Computed values

* trigonal Bi₂Mg₂Cd (P-3m1): GGA-PBEsol (remark: without LO-TO splitting) highest-frequency Γ mode without LO–TO splitting 202 cm⁻¹
* rhombohedral Ni₃Pd₄ (R-3m), (0001) biaxial strain, ε = +3%: GGA-PBEsol V/N 13.5 Å³/atom
* hexagonal Co₃FeNb₂ (P6₃/mmc): SCAN average DOS within approximately ±0.4 eV of the Fermi level 1.143 states/eV per atom, spin polarization ratio near the Fermi energy -5.53 %, largest local spin magnetic moment μ_spin 2.693 μB
* ordered W₀.₅Mo₀.₅S₂, two-dimensional (2D) nanosheet, +0.75% in-plane biaxial strain: GGA-PBEsol average electron effective mass 0.38 mₑ
* trigonal Zn₂EuSb₂ (P-3m1), under 6 GPa pressure: RPBE largest local spin magnetic moment μ_spin 7.007 μB
* monoclinic AlGaInSb₃ (Cm): PBE+D3 min. optical phonon freq. at Γ (imag. as negative) 45.84 cm⁻¹
* NbCo (P-6m2): GGA-PBEsol density ρ 9.092 g/cc, avg. NN distance r_NN 2.640 Å, a-axis length 2.757 Å, unit-cell parameter c 4.213 Å, mean bond length between the Nb site and its 6 nearest neighbours 2.640 Å
* trigonal NbWTa (P3m1): r²SCAN average DOS within approximately ±0.2 eV of the Fermi level 0.891 states/eV per atom, ⟨v_F⟩ 5.380 10⁵ m/s
* tetragonal ordered Ba₀.₅Sr₀.₅WO₄ (I-4), (001) biaxial strain, ε = +0.75%: PET-OMat-S (machine-learned potential) ΔE vs. the undeformed cell 0.627 meV per atom, avg. in-plane stress (+ = tension) 0.800 GPa
* trigonal Ge₂Si₃C₃Sn₂ (P3m1): GGA-PBE formation energy per atom 0.47 eV/atom
* BiNaCl₄, two-dimensional (2D) nanosheet: PET-OMat-S (machine-learned potential) (remark: without LO-TO splitting) highest-frequency Γ mode without LO–TO splitting 236 cm⁻¹
* Mg2SSe (F-43m): GGA-PBE formation energy per atom -1.34 eV/atom
* cubic MnMg₃ (Pm-3m): GGA-PBEsol density ρ 2.768 g/cc, avg. NN distance r_NN 3.005 Å, a-axis length 4.249 Å, mean bond length between the Mg site and its 12 nearest neighbours 3.005 Å
* ordered InSe₀.₅S₀.₅, two-dimensional (2D) nanosheet: PBE+D3(BJ) calculated E_g (direct) 1.850 eV
* cubic AlAs, uniaxial strain ∥ [001]: +2.4%: LDA min. optical phonon freq. at Γ (imag. as negative) 355.0 cm⁻¹, ε_∞ (isotropic average) 9.625, long-wavelength index of refraction (isotropic average) 3.103; vs experiment: unstrained AlAs (F-43m): electronic permittivity = 8.16 (300 K); unstrained AlAs (sphalerite, F-43m): refractive index = 3.2 (at 540 nm)
* rhombohedral InSbSe₃ (R3m), +1.5% (0001) biaxial strain, out-of-plane dimension fixed: mBJ average electron effective mass 0.23 mₑ
* hexagonal ordered Ge₀.₅Si₀.₅O₂ (P6₃mc), under 5 GPa pressure: GGA-PBEsol a-axis length 5.413 Å, unit-cell parameter c 8.833 Å, density ρ 2.441 g/cc, avg. NN distance r_NN 1.619 Å, shortest bond length from Ge to its first coordination sphere 1.713 Å, largest Ge–ligand distance in the first coordination shell 1.713 Å
* Sr2TiMnO6 (P4/mmm), +2.4% uniaxial strain along [110], other dimensions held: GGA-PBEsol (remark: not the ground state) avg. NN distance r_NN 2.071 Å, shortest bond length from Ti to its first coordination sphere 1.948 Å, largest Ti–ligand distance in the first coordination shell 1.954 Å
* ordered W₀.₇₅Mo₀.₂₅S₂, two-dimensional (2D) nanosheet, +1% in-plane uniaxial strain perpendicular to the shortest lattice vector: HSE06@PBE electron affinity (EA) 3.59 eV
* InAlO3 (P63/mmc), -0.75% biaxial strain in the (0001) plane: r²SCAN a-axis length 3.229 Å, unit-cell parameter c 11.96 Å, density ρ 5.837 g/cc, avg. NN distance r_NN 1.933 Å, shortest bond length from O to its first coordination sphere 1.864 Å, largest O–ligand distance in the first coordination shell 1.884 Å
* hexagonal Y₂MgS₄ (P-6m2): GGA-PBE density ρ 2.768 g/cc, avg. NN distance r_NN 2.526 Å, a-axis length 4.595 Å, unit-cell parameter c 10.84 Å, mean first-shell distance at the S site 2.663 Å; vs experiment: Y2MgS4 (α, Yb3S4 type, Pnma): density = 3.64 g/cm³ (low-temperature modification, X-ray)
* MoWVS₆, two-dimensional (2D) nanosheet, lattice parameters set to NbWMoS₆ values: optB86b-vdW average DOS within approximately ±0.2 eV of the Fermi level 0.364 states/eV per atom
* tetragonal La₂CaS₄ (I-42d), (001) biaxial strain, ε = +1%: GGA-PBEsol a-axis length 8.632 Å, unit-cell parameter c 8.537 Å, density ρ 4.658 g/cc, avg. NN distance r_NN 2.883 Å, shortest bond length from La to its first coordination sphere 2.881 Å, largest La–ligand distance in the first coordination shell 3.128 Å; vs experiment: unstrained La2CaS4 (phase not stated): density = 4.53 g/cm³ (cubic)
* Sr2CuTl2O6 (Cmce): MACE-MPA-0 (machine-learned potential) min. optical phonon freq. at Γ (imag. as negative) -55.02 cm⁻¹
* orthorhombic SnZrPb₂O₆ (Pmm2), lattice parameters set to Pb₂TiSnO₆ values: SCAN calculated band gap 2.70 eV
* tetragonal NiRuGe₂ (P4/mmm), (001) biaxial strain, ε = -1.5%: SevenNet-0 (machine-learned potential) ΔE vs. the undeformed cell 1.773 meV per atom, avg. in-plane stress (+ = tension) -1.258 GPa
* rock-salt PbSe: r²SCAN+rVV10 (remark: without LO-TO splitting) highest-frequency Γ mode without LO–TO splitting 53 cm⁻¹; vs experiment: zone-centre TO phonon = 5.4 meV (far-infrared reflection)
* trigonal SnFe₆Ge₂Si₃ (P3m1), uniaxial strain ∥ [0001]: +3.6%: GGA-PBEsol strain averaged over the two transverse directions -0.732 %
* tetragonal ordered Si₂.₅Ge₀.₅C₂ (I-4): GGA-PBEsol calculated E_g (direct) 0.968 eV
* trigonal Pb₃Si₃C₂ (P3m1): TPSS (remark: doubtful: it includes the strain energy of another functional's geometry) formation energy per atom 1.54 eV/atom
* orthorhombic HfSi₂O₆ (C222), under +5.4% shear between [100] and [010]: HSE06@PBE calculated E_g (direct) 6.973 eV
* triclinic ordered In₀.₆Ga₀.₂Al₀.₂Sb (P1), ordering with Cm symmetry, 37% of pairs unlike: PET-OMat-S (machine-learned potential) V/N 33.8 Å³/atom